Calculated properties

Ba2YbBiO6 (space group R-3)
functional: r2SCAN and PBEsol+U
electronic permittivity: 5.06
ionic permittivity: 18.4
refractive index: 2.25
birefringence: 0.020
reflectance below the gap: 0.148
electronic polarisability: 21.4 Å³ per formula unit

Sr2Sn3O8 (space group P63mc)
functional: HSE06 hybrid DFT
electronic permittivity: 3.25
refractive index: 1.80
birefringence: 0.159
reflectance below the gap: 0.082
electronic polarisability: 20.6 Å³ per formula unit

Ag2CuZnF6 (space group P21/c)
functional: r2SCAN and HSE06
electronic permittivity: 2.71
ionic permittivity: 6.26
refractive index: 1.65
birefringence: 0.033
reflectance below the gap: 0.060
electronic polarisability: 10.8 Å³ per formula unit

thallium pentasulfide (space group P2$_{1}$2$_{1}$2$_{1}$)
functional: HSE06 hybrid DFT
electronic permittivity: 6.23
refractive index: 2.50
birefringence: 0.105
reflectance below the gap: 0.183
electronic polarisability: 27.3 Å³ per formula unit

Ba$_{3}$GeO$_{5}$ (space group P4/ncc)
functional: r2SCAN meta-GGA
electronic permittivity: 3.65
ionic permittivity: 15.4
refractive index: 1.91
birefringence: 0.015
reflectance below the gap: 0.098
electronic polarisability: 17.6 Å³ per formula unit
measured: Ba3GeO5 (tetragonal): refractive index = 1.91 (at 589 nm, greatest principal value)

Ge$_{3}$O$_{8}$Sr$_{2}$ (space group C2/m)
functional: HSE06 hybrid DFT
electronic permittivity: 3.28
refractive index: 1.81
birefringence: 0.077
reflectance below the gap: 0.083
electronic polarisability: 16.9 Å³ per formula unit

CuDyOSe (space group P4/nmm)
functional: HSE06 hybrid DFT
electronic permittivity: 6.51
refractive index: 2.55
birefringence: 0.176
reflectance below the gap: 0.191
electronic polarisability: 10.1 Å³ per formula unit

CaMn$_{2}$Sb$_{2}$ (space group P-3m1)
functional: r2SCAN+rVV10 and HSE06
electronic permittivity: 9.85
ionic permittivity: 3.96
refractive index: 3.14
birefringence: 0.053
reflectance below the gap: 0.267
electronic polarisability: 23.1 Å³ per formula unit

calcium titanium oxide (space group Imma)
functional: HSE06 hybrid DFT
electronic permittivity: 5.04
refractive index: 2.24
birefringence: 0.012
reflectance below the gap: 0.147
electronic polarisability: 7.66 Å³ per formula unit
measured: CaTiO3 (Pnma): electronic permittivity = 6 (300 K), refractive index = 2.35 (at 589 nm); CaTiO3 (perovskite, orthorhombic, Pnma): size of the birefringence = 0.002 (single crystal, at 589 nm)

zirconium(IV) sulfide (space group P6$_{3}$mc)
functional: r2SCAN and r2SCAN+rVV10
electronic permittivity: 7.87
ionic permittivity: 22.1
refractive index: 2.80
birefringence: 0.892
reflectance below the gap: 0.225
electronic polarisability: 11.5 Å³ per formula unit
measured: ZrS2 (P-3m1): electronic permittivity = 9.23 (in the basal plane, infrared reflectivity), refractive index = 1.74 (along c)

SeTe$_{3}$Zn$_{4}$ (space group P-43m)
functional: HSE06 hybrid DFT
electronic permittivity: 7.05
refractive index: 2.65
birefringence: 0.000
reflectance below the gap: 0.205
electronic polarisability: 34.0 Å³ per formula unit

O$_{6}$PdPtTe (space group P-31c)
functional: r2SCAN and HSE06
electronic permittivity: 5.74
ionic permittivity: 4.13
refractive index: 2.40
birefringence: 0.260
reflectance below the gap: 0.169
electronic polarisability: 15.7 Å³ per formula unit

silicon phosphide (space group C2/m)
functional: HSE06 hybrid DFT
electronic permittivity: 8.12
refractive index: 2.85
birefringence: 0.533
reflectance below the gap: 0.231
electronic polarisability: 6.96 Å³ per formula unit

AgBa$_{2}$O$_{6}$Sb (space group I4/m)
functional: HSE06 hybrid DFT
electronic permittivity: 5.91
refractive index: 2.43
birefringence: 0.535
reflectance below the gap: 0.174
electronic polarisability: 21.6 Å³ per formula unit

Cd$_{3}$HgSe$_{4}$ (space group Pmn2$_{1}$)
functional: HSE06 hybrid DFT
electronic permittivity: 6.69
refractive index: 2.59
birefringence: 0.021
reflectance below the gap: 0.196
electronic polarisability: 35.7 Å³ per formula unit

CdHg$_{2}$O$_{6}$Se (space group P-1)
functional: HSE06 hybrid DFT
electronic permittivity: 3.62
refractive index: 1.90
birefringence: 0.244
reflectance below the gap: 0.097
electronic polarisability: 17.3 Å³ per formula unit